β-Si3N4(0001) (NH2: 6.0 nm⁻², NH: 6.0 nm⁻²), band of the scissor of NH2 bonded to Si (2 modes per cell) at the reacting site after the step N-H* + Ru(EtCp)(dmpd) → N-Ru(EtCp)* + Hdmpd (dmpd = 2,4-dimethylpentadienyl), simulation cell of 1.5 nm²
functional: r2SCAN+rVV10
remark: such values missed their lab check in r2SCAN+rVV10; the product may have lower forms
intensity-weighted band center in the harmonic approximation: 1510 cm⁻¹
harmonic wavenumber after deuteration (H → D): 1134 cm⁻¹

InP, v_P-Si_In complex, charge +1, Cs symmetry, local vibrational mode: the 2nd highest of 5
functional: PBEsol at r2SCAN's lattice
harmonic wavenumber for a supercell of 64 lattice sites with single-k-point sampling: 421 cm⁻¹

alpha-cristobalite SiO2 (101) surface carrying 4.9 × 10¹⁴ single silanols/cm², band of the bend of OH bonded to Si (mixed with the Si-O stretch of OH bonded to Si; the higher in wavenumber of 2 such; 2 modes per cell) at the reacting site after the step Hf-O-H* + HfCl4 → Hf-O-HfCl3* + HCl (earlier: HfCl4 binds at O-H and loses Cl as HCl, then H2O replaces the grafted group's Cl with OH, releasing HCl (three times)), simulation cell of 1.6 nm²
functional: rev-vdW-DF2
remark: such values missed their lab check in r2SCAN+rVV10; the product may have lower forms
intensity-weighted band center in the harmonic approximation: 910 cm⁻¹

Si(100)-(2×1)-H phase with all dimers doubly occupied as H–Si–Si–H, band of the C-C stretch of CH3 bonded to C (mixed with the rock of CH3 bonded to C; the 3rd highest in wavenumber of 3 such; 4 modes per cell) at the reacting site after the step Si-H* + Hf(NEt2)4 → Si-Hf(NEt2)3* + HNEt2, simulation cell of 1.2 nm²
functional: r2SCAN+rVV10
remark: the product may have lower forms
intensity-weighted band center in the harmonic approximation: 911 cm⁻¹
harmonic wavenumber after deuteration (H → D): 749 cm⁻¹